{"compound": "Na2TeO4", "space_group": "Pbcn", "method": "r²SCAN", "⟨V_Bader⟩(Na) [Å3]": 8.4, "⟨V_Bader⟩(Te) [Å3]": 9.0, "⟨V_Bader⟩(O) [Å3]": 16.2}
{"compound": "SrRuRh2Ga4", "space_group": "R-3m", "system": "99Ru Mössbauer spectrum", "method": "r²SCAN", "δ_IS (Ru, rel. to Ru metal) [mm/s]": -0.66, "eQV_zz(Ru) [mm/s]": -0.23, "EFG V_zz (Ru) [×10²¹ V/m²]": -2.92, "η of the EFG at Ru": 0.00}